Relaxed structures from a DFT study of these cases:
- an O vacancy with added 2 H near the interface of Al2O3 on 4H-SiC(0001)
- an O vacancy near the interface of Al2O3 on 4H-SiC(0001)

They can include metastable forms and reference structures, such as a clean host or a free molecule. Learned potentials proposed many of the starting structures, and made any amorphous part.

A periodic cell (Al50C75H6O80Si75), relaxed in r2SCAN:
286
Lattice="11.0974 0 0 -0.4268 11.0892 0 0.2194 0.2714 24.2736" pbc="T T T"
C 8.167 0.778 0.118
C 10.319 3.058 0.209
C 7.307 3.728 0.201
C 4.272 4.417 0.165
C 6.474 6.636 0.214
C 0.43 8.184 0.209
C 8.671 8.894 0.248
C 5.575 9.609 0.171
C 0.048 0.071 0.284
C 5.167 1.496 0.305
C 3.417 7.494 0.26
C 2.575 10.459 0.275
C 2.203 2.316 0.369
C 1.284 5.214 0.369
C 9.453 5.957 0.417
Si 6.477 0.245 0.796
Si 8.6 2.502 0.779
Si 5.602 3.249 0.828
Si 4.73 6.168 0.751
Si 6.883 8.38 0.774
Si 8.992 10.663 0.844
Si 0.451 1.82 0.875
Si 7.723 5.429 0.888
Si 1.697 6.992 0.86
Si 3.914 9.187 0.886
Si 0.865 9.877 0.876
Si 3.484 1.053 0.97
Si 2.631 4.033 0.994
Si 10.699 4.717 1.041
Si 9.906 7.676 0.981
C 6.471 0.275 2.715
C 8.605 2.5 2.715
C 5.605 3.247 2.738
C 4.736 6.203 2.694
C 6.91 8.416 2.698
C 9.028 10.646 2.744
C 3.476 1.037 2.816
C 0.496 1.782 2.771
C 2.622 4.002 2.841
C 7.735 5.449 2.776
C 1.755 6.943 2.767
C 9.885 7.682 2.833
C 3.892 9.181 2.763
C 0.918 9.903 2.768
C 10.723 4.717 2.873
Si 5.19 7.925 3.342
Si 1.762 0.536 3.41
Si 9.876 1.281 3.382
Si 6.898 2.007 3.351
Si 3.919 2.766 3.425
Si 9.003 4.214 3.419
Si 6.023 4.974 3.374
Si 3.052 5.736 3.408
Si 8.165 7.181 3.393
Si 2.191 8.667 3.401
Si 10.306 9.417 3.405
Si 7.322 10.139 3.361
Si 4.347 10.888 3.399
Si 0.916 3.488 3.454
Si 0.067 6.453 3.451
C 1.776 0.531 5.302
C 9.891 1.278 5.285
C 6.901 2.009 5.261
C 3.919 2.752 5.31
C 0.93 3.485 5.331
C 9.026 4.225 5.305
C 6.037 4.973 5.275
C 3.06 5.716 5.304
C 0.076 6.446 5.328
C 8.176 7.186 5.284
C 5.192 7.923 5.255
C 2.204 8.661 5.295
C 10.318 9.412 5.291
C 7.328 10.138 5.262
C 4.341 10.882 5.288
Si 6.478 0.281 5.891
Si 3.488 1.024 5.922
Si 0.501 1.76 5.937
Si 8.604 2.503 5.909
Si 5.632 3.247 5.908
Si 2.64 3.985 5.937
Si 10.74 4.718 5.941
Si 7.748 5.463 5.909
Si 4.769 6.205 5.914
Si 1.782 6.939 5.941
Si 9.886 7.685 5.916
Si 6.897 8.416 5.897
Si 3.915 9.152 5.907
Si 0.928 9.892 5.923
Si 9.036 10.638 5.899
C 6.48 0.276 7.773
C 3.497 1.02 7.811
C 0.517 1.756 7.828
C 8.613 2.505 7.795
C 5.644 3.249 7.797
C 2.649 3.975 7.825
C 10.754 4.715 7.828
C 7.769 5.467 7.791
C 4.777 6.201 7.805
C 1.788 6.927 7.829
C 9.896 7.685 7.794
C 6.901 8.412 7.784
C 3.917 9.149 7.802
C 0.939 9.88 7.809
C 9.046 10.634 7.78
Si 8.186 0.772 8.388
Si 5.216 1.519 8.409
Si 10.322 2.983 8.442
Si 7.35 3.758 8.437
Si 4.359 4.473 8.44
Si 9.473 5.967 8.436
Si 6.49 6.685 8.437
Si 8.607 8.908 8.417
Si 5.628 9.638 8.423
Si 2.641 10.384 8.445
Si -0.338 11.109 8.431
Si 2.232 2.252 8.469
Si 1.372 5.198 8.466
Si 3.496 7.425 8.451
Si 0.502 8.155 8.452
C 8.186 0.771 10.26
C 5.234 1.528 10.289
C 10.318 2.973 10.335
C 7.369 3.779 10.349
C 4.37 4.463 10.335
C 9.497 5.983 10.31
C 6.503 6.678 10.321
C 8.6 8.915 10.293
C 5.623 9.629 10.322
C 2.644 10.384 10.348
C -0.33 11.092 10.319
C 2.256 2.246 10.405
C 1.388 5.175 10.373
C 3.492 7.417 10.354
C 0.509 8.141 10.353
Si 6.493 0.269 10.871
Si 0.516 1.733 10.927
Si 8.591 2.483 10.88
Si 5.672 3.253 10.909
Si 10.746 4.721 10.939
Si 4.804 6.195 10.944
Si 3.923 9.139 10.943
Si 9.028 10.635 10.864
Si 3.562 1.007 10.958
Si 2.688 3.976 11.009
Si 7.827 5.521 11.012
Si 1.782 6.899 10.971
Si 9.876 7.708 10.966
Si 6.9 8.398 10.965
Si 0.939 9.854 10.969
H 6.466 0.271 12.377
H 0.51 1.664 12.405
H 4.789 6.178 12.433
O 8.418 2.358 12.523
O 10.687 4.743 12.528
O 9.021 10.724 12.497
O 3.817 0.986 12.612
O 5.702 3.212 12.57
O 8.044 5.697 12.65
O 1.805 6.855 12.639
O 9.712 7.903 12.621
O 6.886 8.269 12.564
O 3.85 9.21 12.588
O 0.901 9.667 12.62
O 2.881 4.023 12.694
Al 8.038 7.392 13.567
Al 3.865 10.665 13.561
Al 9.505 1.099 13.699
Al 9.488 4.325 13.719
Al 9.95 9.44 13.692
Al 7.09 2.59 13.825
Al 4.273 3.068 13.768
Al 1.809 8.385 13.752
Al 2.541 5.407 13.981
O 10.271 2.698 14.092
O 10.222 11.051 14.472
O 7.926 1.056 14.568
O 7.921 3.929 14.602
O 8.544 8.88 14.607
O 2.574 10.004 14.633
H 3.515 1.924 14.832
O 5.636 2.39 14.788
O 4.027 4.605 14.787
O 2.733 7.089 14.775
O 0.326 8.819 14.83
Al 0.824 10.867 14.914
O 1.623 1.454 14.963
O 1.276 4.512 15.024
Al 0.594 2.785 15.094
O 9.844 5.454 15.059
O 4.98 10.681 15.053
O 7.512 6.818 15.243
Al 7.021 0.205 15.772
Al 7.923 5.204 15.816
Al 4.663 1.53 16.044
Al 0.175 5.515 16.052
Al 3.746 9.707 16.131
Al 8.029 8.4 16.228
Al 4.498 4.51 16.48
Al 2.802 7.228 16.531
O 10.794 2.453 16.655
O 0.95 6.938 16.702
Al 0.274 8.628 16.708
O 0.433 10.614 16.693
O 6.3 4.466 16.807
O 4.505 8.092 16.791
O 2.271 8.938 16.921
O 7.247 10.046 16.851
O 6.305 1.366 16.959
O 3.379 11.245 17
O 4.102 2.889 17.153
O 9.588 8.426 17.19
O 8.947 5.158 17.33
O 3.268 5.622 17.32
Al 0.134 0.983 17.522
Al 6.767 2.94 17.717
O 0.37 4.708 17.688
O 7.221 7.468 17.713
Al 9.989 3.635 17.812
Al 1.852 10.522 17.861
O 8.459 2.704 18.137
Al 5.571 7.826 18.211
O 1.76 1.178 18.33
Al 8.645 6.583 18.358
Al 3.274 2.123 18.507
Al 1.902 5.184 18.456
O 9.564 11.269 18.533
O 0.506 9.063 18.644
Al 7.057 10.369 18.66
O 5.477 9.527 18.878
Al 9.836 9.136 19.03
O 2.396 3.565 19.206
O 10.58 2.658 19.268
Al 9.093 1.514 19.42
O 6.104 3.489 19.376
O 2.606 10.075 19.373
O 4.55 1.211 19.484
O 5.32 6.493 19.511
O 9.793 7.302 19.474
O 7.316 0.85 19.573
O 8.104 9.332 19.605
O 8.109 5.563 19.741
O 1.678 6.461 19.706
Al 4.242 10.501 19.678
Al 1.735 8.444 19.833
Al 6.452 5.149 19.924
Al 1.008 2.836 20.077
Al 5.88 2.064 20.457
O 3.365 8.183 20.57
Al 9.402 6.3 20.93
O 10.155 9.749 20.909
O 1.494 1.369 21.025
Al 4.387 6.925 21.056
O 9.587 1.192 21.214
O 0.684 4.176 21.177
Al 1.487 5.815 21.435
Al 8.485 9.201 21.403
O 4.488 10.35 21.439
Al 11.124 0.288 21.485
O 1.328 9.082 21.527
O 4.407 2.563 21.615
O 3.407 5.491 21.604
O 8.258 7.414 21.724
O 7.177 2.351 21.797
O 6.436 5.16 21.771
O 10.998 6.834 21.754
O 5.703 7.894 21.851
O 9.237 4.689 22
Al 2.994 9.349 22.034
O 7.251 10.373 21.977
Al 2.961 1.449 22.108
Al 8.233 0.958 22.382
Al 7.641 3.966 22.505
Al 5.732 9.613 22.477
Al 3.922 4.071 22.606
Al 6.856 6.792 22.559
Al -0.015 8.498 22.551
Al 10.836 4.187 22.714
O 2.73 10.966 23.026
O 0.386 0.356 23.134
O 3.492 8.04 23.103
O 9.373 9.153 23.104
O 2.583 2.82 23.169
O 1.222 5.246 23.216
H 5.359 1.759 23.485
H 9.728 6.274 23.604

A periodic cell (Al50C75H6O80Si75), relaxed in r2SCAN:
286
Lattice="11.0974 0 0 -0.4268 11.0892 0 0.2194 0.2714 24.2736" pbc="T T T"
C 8.17 0.779 0.118
C 10.321 3.064 0.218
C 7.307 3.728 0.207
C 4.274 4.42 0.17
C 6.476 6.638 0.218
C 0.432 8.19 0.205
C 5.576 9.611 0.174
C 0.051 0.074 0.286
C 5.168 1.498 0.31
C 3.419 7.497 0.269
C 8.671 8.897 0.253
C 2.579 10.462 0.28
C 2.206 2.32 0.375
C 1.287 5.221 0.38
C 9.455 5.96 0.424
Si 6.478 0.247 0.799
Si 8.601 2.503 0.785
Si 5.601 3.252 0.835
Si 4.732 6.171 0.758
Si 6.884 8.382 0.781
Si 8.994 10.665 0.848
Si 0.453 1.823 0.88
Si 7.724 5.43 0.893
Si 1.698 6.999 0.867
Si 3.916 9.19 0.895
Si 0.867 9.88 0.881
Si 3.485 1.055 0.978
Si 2.633 4.037 1.001
Si 9.909 7.681 0.983
Si 10.701 4.721 1.052
C 6.47 0.276 2.72
C 8.602 2.501 2.72
C 5.602 3.248 2.744
C 4.735 6.205 2.701
C 6.907 8.418 2.706
C 9.026 10.647 2.749
C 3.474 1.038 2.824
C 0.494 1.783 2.777
C 2.62 4.003 2.848
C 7.733 5.45 2.781
C 1.753 6.948 2.775
C 9.883 7.686 2.837
C 3.89 9.184 2.772
C 0.916 9.905 2.774
C 10.721 4.72 2.882
Si 1.759 0.537 3.418
Si 9.873 1.282 3.39
Si 6.895 2.008 3.357
Si 3.915 2.767 3.434
Si 8.999 4.215 3.425
Si 6.02 4.975 3.381
Si 3.049 5.737 3.415
Si 8.163 7.182 3.398
Si 5.187 7.927 3.352
Si 2.189 8.671 3.41
Si 10.303 9.42 3.414
Si 7.32 10.142 3.37
Si 4.345 10.889 3.409
Si 0.914 3.489 3.461
Si 0.064 6.458 3.457
C 1.771 0.53 5.311
C 9.884 1.278 5.293
C 6.893 2.009 5.266
C 3.912 2.751 5.32
C 0.923 3.484 5.339
C 9.018 4.225 5.31
C 6.029 4.973 5.282
C 3.054 5.715 5.31
C 0.069 6.449 5.332
C 8.169 7.187 5.289
C 5.186 7.926 5.266
C 2.198 8.664 5.305
C 10.312 9.414 5.302
C 7.324 10.14 5.272
C 4.336 10.883 5.3
Si 6.474 0.284 5.902
Si 3.481 1.022 5.935
Si 0.494 1.758 5.946
Si 8.594 2.502 5.914
Si 5.625 3.247 5.916
Si 2.632 3.983 5.945
Si 10.732 4.72 5.942
Si 7.74 5.464 5.916
Si 4.761 6.206 5.922
Si 1.776 6.939 5.945
Si 9.877 7.686 5.924
Si 6.892 8.417 5.907
Si 3.907 9.155 5.921
Si 0.922 9.893 5.939
Si 9.03 10.64 5.915
C 6.474 0.28 7.788
C 3.486 1.017 7.827
C 0.505 1.751 7.837
C 8.597 2.504 7.797
C 5.633 3.248 7.806
C 2.638 3.971 7.836
C 10.74 4.718 7.822
C 7.756 5.467 7.798
C 4.767 6.2 7.814
C 1.781 6.924 7.829
C 9.882 7.684 7.801
C 6.895 8.412 7.792
C 3.906 9.153 7.82
C 0.929 9.878 7.829
C 9.038 10.637 7.8
Si 8.18 0.776 8.412
Si 5.203 1.518 8.422
Si 10.305 2.987 8.434
Si 7.339 3.757 8.444
Si 4.349 4.473 8.446
Si 9.459 5.966 8.443
Si 6.48 6.686 8.447
Si 8.599 8.912 8.434
Si 5.624 9.639 8.428
Si 2.216 2.245 8.479
Si 1.354 5.198 8.463
Si 3.484 7.424 8.459
Si 0.491 8.146 8.456
Si 2.626 10.386 8.476
Si -0.347 11.106 8.46
C 8.181 0.78 10.297
C 5.215 1.528 10.306
C 10.294 2.979 10.303
C 4.356 4.46 10.346
C 9.474 5.978 10.317
C 6.488 6.68 10.332
C 0.495 8.117 10.343
C 8.593 8.92 10.313
C 5.622 9.633 10.318
C 2.231 2.239 10.418
C 7.352 3.779 10.357
C 1.36 5.171 10.367
C 3.479 7.418 10.362
C 2.627 10.388 10.4
C 10.761 11.086 10.357
Si 6.483 0.269 10.876
Si 0.478 1.746 10.939
Si 8.589 2.5 10.901
Si 5.665 3.252 10.915
Si 10.716 4.709 10.94
Si 3.927 9.143 10.94
Si 9.024 10.636 10.912
Si 3.539 1.021 11.004
Si 2.654 3.972 10.97
Si 7.806 5.52 11.031
Si 4.79 6.197 10.952
Si 1.77 6.885 10.976
Si 9.862 7.696 10.976
Si 6.892 8.401 10.978
Si 0.915 9.819 11.012
H 6.456 0.273 12.387
H 0.348 1.812 12.394
H 4.767 6.169 12.443
O 10.627 4.673 12.528
O 9.05 10.735 12.545
O 8.456 2.454 12.567
O 5.691 3.213 12.596
O 1.832 6.778 12.648
O 9.678 7.866 12.625
O 6.877 8.278 12.577
O 3.918 9.243 12.569
O 0.788 9.393 12.613
O 3.935 1.117 12.67
O 2.823 3.99 12.657
O 8 5.677 12.667
H 1.759 0.469 13.058
Al 4.122 3 13.595
Al 8.065 7.422 13.557
Al 3.926 10.667 13.556
Al 9.554 1.075 13.742
Al 9.42 4.176 13.693
Al 10.094 9.41 13.738
Al 6.96 2.523 13.836
Al 1.746 8.311 13.794
Al 2.533 5.416 13.951
O 10.34 2.651 14.181
O 7.881 1.044 14.532
O 10.38 11.101 14.488
Al 1.508 0.171 14.631
O 7.814 3.837 14.639
O 8.588 8.932 14.608
O 2.612 9.987 14.611
O 5.24 2.122 14.703
O 3.96 4.472 14.748
O 2.77 7.064 14.782
O 0.275 8.549 14.832
O 1.252 4.604 14.999
O 5.058 10.528 15.037
O 2.094 1.811 15.106
Al 0.705 2.87 15.147
O 9.781 5.323 15.06
O 7.573 6.832 15.241
Al 6.62 11.207 15.738
Al 7.962 5.193 15.774
Al 0.13 5.556 16.028
Al 3.785 9.606 16.074
Al 4.705 1.442 16.241
Al 8.09 8.403 16.222
Al 4.452 4.441 16.446
Al 2.814 7.176 16.539
Al 0.324 8.649 16.646
O 0.585 10.656 16.551
O 10.9 2.408 16.669
O 6.246 4.411 16.772
O 0.971 6.908 16.767
O 4.531 8.017 16.796
O 6.371 1.379 16.896
O 2.307 8.888 16.895
O 7.286 10.033 16.866
O 3.46 11.144 16.98
O 4.065 2.826 17.172
O 9.637 8.466 17.176
O 8.909 5.12 17.338
O 3.26 5.56 17.302
Al 0.21 0.9 17.469
O 0.339 4.698 17.647
Al 6.816 2.951 17.702
O 7.257 7.463 17.717
Al 10.013 3.593 17.787
Al 1.902 10.484 17.814
O 8.497 2.649 18.076
Al 5.6 7.796 18.207
O 1.805 1.126 18.334
Al 1.854 5.205 18.423
Al 8.64 6.539 18.37
O 9.632 11.253 18.517
Al 3.237 2.142 18.577
O 0.538 9.1 18.612
Al 7.078 10.342 18.665
O 5.504 9.501 18.878
Al 9.866 9.119 18.995
O 2.348 3.58 19.21
O 10.558 2.689 19.297
O 2.652 10.042 19.335
Al 9.131 1.488 19.394
O 6.142 3.475 19.364
O 7.339 0.837 19.546
O 4.568 1.204 19.468
O 5.336 6.476 19.514
O 9.809 7.281 19.451
O 8.144 9.331 19.603
O 1.674 6.465 19.698
Al 4.269 10.485 19.671
O 8.117 5.545 19.762
Al 1.754 8.454 19.816
Al 6.461 5.134 19.938
Al 0.977 2.86 20.111
Al 5.899 2.055 20.449
O 3.368 8.165 20.584
Al 9.418 6.301 20.931
O 10.18 9.721 20.925
O 1.499 1.38 21.026
Al 4.399 6.914 21.055
O 9.598 1.158 21.199
O 0.676 4.2 21.198
Al 1.495 5.829 21.436
Al 8.498 9.198 21.401
O 4.498 10.343 21.433
Al 11.141 0.272 21.481
O 1.345 9.103 21.514
O 4.409 2.562 21.602
O 3.412 5.486 21.603
O 8.264 7.412 21.717
O 7.19 2.343 21.791
O 6.436 5.151 21.779
O 11.007 6.849 21.751
O 5.71 7.888 21.852
O 9.239 4.698 22.015
Al 3.007 9.344 22.037
O 7.254 10.367 21.968
Al 2.965 1.449 22.116
Al 8.247 0.948 22.378
Al 7.647 3.96 22.512
Al -0.011 8.522 22.535
Al 5.739 9.607 22.48
Al 3.929 4.071 22.609
Al 6.867 6.79 22.563
Al 10.836 4.211 22.735
O 2.743 10.967 23.03
O 0.393 0.352 23.134
O 3.5 8.042 23.113
O 9.369 9.155 23.11
O 2.593 2.821 23.174
O 1.227 5.261 23.227
H 5.359 1.761 23.489
H 9.73 6.28 23.61

A periodic cell (Al50C75H6O80Si75), relaxed in r2SCAN:
286
Lattice="11.0974 0 0 -0.4268 11.0892 0 0.2194 0.2714 24.2736" pbc="T T T"
C 8.164 0.785 0.119
C 10.313 3.069 0.221
C 7.299 3.734 0.207
C 4.267 4.426 0.17
C 6.467 6.644 0.219
C 0.426 8.199 0.196
C 5.569 9.617 0.174
C 0.046 0.081 0.285
C 5.159 1.506 0.309
C 3.415 7.502 0.273
C 8.662 8.903 0.258
C 2.575 10.466 0.285
C 2.2 2.325 0.371
C 1.28 5.226 0.38
C 9.446 5.967 0.422
Si 6.469 0.255 0.801
Si 8.592 2.51 0.79
Si 5.593 3.259 0.84
Si 4.724 6.177 0.763
Si 6.876 8.389 0.787
Si 0.446 1.829 0.882
Si 7.716 5.438 0.897
Si 1.689 7.007 0.865
Si 3.909 9.196 0.9
Si 0.859 9.887 0.881
Si 8.988 10.672 0.851
Si 3.478 1.062 0.982
Si 2.625 4.043 1.001
Si 9.901 7.689 0.98
Si 10.692 4.73 1.054
C 6.455 0.289 2.72
C 8.588 2.513 2.722
C 5.589 3.259 2.747
C 4.721 6.215 2.703
C 6.892 8.431 2.707
C 9.011 10.661 2.749
C 3.46 1.05 2.825
C 0.481 1.795 2.777
C 2.607 4.014 2.847
C 7.718 5.462 2.783
C 1.736 6.959 2.771
C 9.869 7.698 2.834
C 3.876 9.196 2.773
C 0.901 9.918 2.773
C 10.705 4.731 2.882
Si 1.746 0.55 3.423
Si 9.859 1.295 3.394
Si 6.88 2.02 3.364
Si 3.901 2.779 3.442
Si 8.983 4.227 3.43
Si 6.005 4.986 3.386
Si 3.032 5.75 3.415
Si 8.147 7.196 3.4
Si 5.171 7.939 3.355
Si 2.172 8.683 3.409
Si 10.286 9.432 3.414
Si 7.303 10.156 3.373
Si 4.331 10.903 3.414
Si 0.899 3.502 3.464
Si 0.046 6.47 3.458
C 1.754 0.549 5.314
C 9.864 1.296 5.294
C 6.875 2.026 5.272
C 3.893 2.768 5.327
C 0.902 3.503 5.339
C 8.996 4.241 5.315
C 6.008 4.987 5.286
C 3.03 5.734 5.309
C 0.043 6.466 5.332
C 8.146 7.206 5.291
C 5.163 7.944 5.264
C 2.174 8.68 5.299
C 10.287 9.432 5.3
C 7.299 10.161 5.273
C 4.316 10.901 5.301
Si 6.449 0.305 5.917
Si 0.476 1.777 5.948
Si 8.574 2.518 5.926
Si 5.605 3.259 5.929
Si 2.611 4.003 5.95
Si 10.709 4.736 5.947
Si 7.717 5.483 5.919
Si 4.739 6.224 5.918
Si 1.749 6.959 5.944
Si 9.854 7.706 5.926
Si 6.867 8.44 5.906
Si 3.882 9.175 5.922
Si 0.898 9.911 5.935
Si 9.003 10.659 5.916
Si 3.464 1.039 5.952
C 6.442 0.305 7.801
C 3.468 1.036 7.843
C 0.485 1.776 7.831
C 8.575 2.522 7.811
C 5.613 3.261 7.819
C 2.613 3.998 7.835
C 10.71 4.737 7.83
C 7.726 5.496 7.802
C 4.739 6.224 7.804
C 1.742 6.949 7.825
C 9.852 7.708 7.806
C 6.862 8.445 7.79
C 3.871 9.174 7.813
C 0.897 9.902 7.815
C 9.003 10.66 7.799
Si 8.139 0.794 8.439
Si 10.287 3 8.444
Si 7.32 3.782 8.449
Si 4.329 4.494 8.438
Si 9.431 5.99 8.445
Si 6.444 6.724 8.434
Si 3.447 7.444 8.445
Si 8.565 8.938 8.426
Si 5.578 9.675 8.433
Si 10.721 11.133 8.438
Si 5.18 1.532 8.481
Si 2.203 2.267 8.495
Si 1.324 5.223 8.464
Si 0.46 8.18 8.457
Si 2.591 10.405 8.485
C 8.145 0.796 10.318
C 10.287 2.991 10.33
C 4.349 4.49 10.326
C 9.442 6.009 10.323
C 6.446 6.736 10.327
C 3.426 7.418 10.331
C 8.553 8.948 10.318
C 5.556 9.66 10.311
C 10.73 11.118 10.323
C 5.224 1.565 10.373
C 2.241 2.26 10.4
C 7.354 3.821 10.362
C 1.319 5.206 10.369
C 0.451 8.162 10.362
C 2.574 10.382 10.388
Si 0.509 1.764 10.904
Si 8.573 2.51 10.901
Si 5.666 3.288 10.895
Si 10.683 4.732 10.94
Si 4.745 6.225 10.933
Si 6.838 8.46 10.914
Si 9.001 10.678 10.89
Si 2.641 4.014 10.955
Si 7.759 5.581 11.017
Si 1.728 6.922 10.971
Si 9.828 7.726 10.967
Si 3.861 9.128 10.957
Si 0.885 9.875 10.976
Si 6.443 0.275 11.086
Si 3.601 0.978 11.162
H 4.052 11.151 12.124
H 0.487 1.689 12.384
H 4.76 6.209 12.421
O 10.55 4.711 12.532
O 9.052 10.733 12.533
O 8.474 2.452 12.577
O 5.754 3.313 12.576
O 2.867 4.264 12.617
O 7.843 5.886 12.63
O 1.758 6.899 12.645
O 9.639 7.927 12.627
O 6.754 8.525 12.616
O 4.031 8.93 12.594
O 0.813 9.68 12.636
O 3.379 1.798 12.761
Al 5.48 9.893 13.087
H 2.718 1.499 13.463
Al 4.226 3.226 13.539
Al 8.021 7.479 13.554
Al 9.556 1.047 13.726
Al 9.48 4.085 13.739
Al 1.869 8.42 13.749
Al 10.057 9.434 13.704
Al 6.978 2.499 13.812
Al 2.525 5.477 13.933
O 10.369 2.591 14.164
O 10.385 11.077 14.467
O 7.927 1.036 14.558
O 5.285 2.172 14.644
O 7.844 3.845 14.601
O 8.538 8.976 14.607
O 2.58 9.915 14.564
O 1.963 1.495 14.834
O 3.997 4.546 14.766
O 2.799 7.074 14.76
O 0.324 8.704 14.823
O 5.393 10.181 14.913
Al 1.017 10.856 14.851
O 1.309 4.484 14.986
Al 0.744 2.727 15.091
O 9.838 5.253 15.084
O 7.632 6.832 15.238
Al 8.019 5.181 15.757
Al 3.847 9.569 15.818
Al 6.712 11.146 15.759
Al 0.207 5.462 16.019
Al 4.756 1.479 16.156
Al 8.125 8.392 16.244
Al 4.493 4.453 16.453
Al 2.867 7.17 16.518
O 0.592 10.61 16.632
O 10.996 2.355 16.66
O 1.007 6.865 16.691
O 4.574 7.971 16.738
Al 0.367 8.585 16.685
O 6.403 1.357 16.848
O 6.281 4.381 16.77
O 3.574 11.097 16.773
O 2.357 8.868 16.865
O 7.388 10.03 16.929
O 4.058 2.812 17.116
O 9.675 8.419 17.166
O 8.929 5.069 17.341
O 3.29 5.551 17.313
Al 0.286 0.895 17.569
Al 6.871 2.918 17.687
O 0.386 4.668 17.662
O 7.282 7.434 17.712
Al 2.068 10.479 17.711
Al 10.068 3.55 17.769
O 8.554 2.6 18.067
Al 5.612 7.771 18.172
O 1.948 1.102 18.265
Al 1.9 5.189 18.44
Al 8.649 6.487 18.371
Al 3.315 2.158 18.587
O 0.557 8.99 18.616
O 9.713 11.207 18.575
Al 7.109 10.299 18.699
O 5.535 9.463 18.879
Al 9.901 9.062 19.007
O 2.397 3.565 19.23
O 10.646 2.61 19.253
O 6.165 3.444 19.343
O 2.699 10.023 19.27
O 4.624 1.173 19.434
Al 9.171 1.442 19.399
O 9.813 7.231 19.449
O 7.378 0.81 19.54
O 5.344 6.453 19.498
O 8.182 9.296 19.623
O 1.709 6.447 19.702
Al 4.305 10.446 19.673
O 8.12 5.508 19.766
Al 1.792 8.447 19.8
Al 6.462 5.109 19.933
Al 1.018 2.859 20.134
Al 5.926 2.033 20.445
O 3.4 8.174 20.576
Al 9.422 6.279 20.938
O 1.527 1.358 21.009
Al 4.415 6.905 21.041
O 10.204 9.686 20.957
O 9.617 1.149 21.201
O 0.672 4.197 21.193
Al 1.501 5.829 21.442
Al 8.509 9.179 21.421
O 4.509 10.346 21.435
Al 11.159 0.255 21.479
O 1.373 9.106 21.496
O 4.417 2.549 21.581
O 3.422 5.483 21.6
O 11.018 6.848 21.746
O 8.273 7.39 21.726
O 7.203 2.332 21.784
O 6.432 5.137 21.774
O 5.721 7.882 21.844
O 9.243 4.685 22.015
Al 3.021 9.34 22.045
O 7.261 10.361 21.963
Al 2.981 1.437 22.121
Al 8.26 0.939 22.383
Al 7.648 3.952 22.516
Al -0.004 8.534 22.515
Al 5.747 9.6 22.486
Al 3.939 4.067 22.608
Al 6.865 6.779 22.567
Al 10.838 4.208 22.742
O 2.752 10.96 23.032
O 0.4 0.367 23.132
O 3.508 8.039 23.115
O 9.361 9.158 23.117
O 2.602 2.817 23.166
O 1.229 5.254 23.224
H 5.353 1.769 23.489
H 9.72 6.287 23.608
